Simulation summary

| formula | case | theory | remark | average initial-state O 1s core-level binding energy shift relative to the same atoms in the defect-free structure [eV] |
|---|---|---|---|---|
| InGaZnO4 (amorphous) | 13 non-hydroxyl O atoms (those within 4 Å of the defect) at interstitial H (charge -1; as a hydroxyl; nearest metals Zn at 2.5 Å, Ga at 2.6 Å, Ga at 2.6 Å, Zn at 2.7 Å and In at 3.0 Å) | r²SCAN | not checked against measurements; a learned potential made the glass; it may ionize in a larger cell; metals trap two of the electrons, and in HSE06 such forms are almost never as stable as charge +1; includes a lasting rearrangement of the glass; without the cell's charged background, about 0.2 eV higher per unit of positive charge | 0.05 |